{"compound": "Si", "system": "Zn–Fe defect pair (Zn_Si–Fe_i), net spin 4 μB at charge 0 and 3 μB at charge -1", "method": "r²SCAN", "remark": "this method missed its lab check", "(0/−) level relative to the valence band maximum [eV]": 0.49, "(0/−) level's depth below the conduction band minimum [eV]": 0.28}